Simulation summary

HSE06 predicts that Cd substituting for Zn (next to 5 Ir, 1 Sr and 4 Zn) in SrIr5Zn7 (C2) (1 in 14) has a density of states within about 0.4 eV of the Fermi level of 0.365 states/eV per atom.

r2SCAN predicts that Sn₂LaSb (P4/mmm, tetragonal) has a lattice constant a of 4.684 Å and a lattice constant c of 5.106 Å.